HfGa₂ (space group Cmmm), (100) surface, thickness t = 5.9 Å by DFT-r2SCAN => density of states within about 0.2 eV of the Fermi level 0.461 states/eV per atom